DFT results

| Formula | Space group | Case | Method | Remark | Result |
|---|---|---|---|---|---|
| HfNb2N3 | I4/mmm | - | LDA | doubtful: it includes the strain energy of another functional's geometry | formation energy -1.68 eV per atom |
| Ni2CrP2O9 | Iba2 | - | PBE+U | - | V/N 12.8 Å3/atom |
| ordered Hf0.75Zr0.25O2 | P-42m | -2.25% biaxial strain in the (001) plane | PBE | - | V/N 11.1 Å3/atom |
| ordered Si0.5Ge0.5 | Iba2 | +3.6% biaxial strain in the (001) plane | PBEsol | - | E_strain 23.90 meV/atom; half-trace of the in-plane stress tensor (compression negative) 5.301 GPa |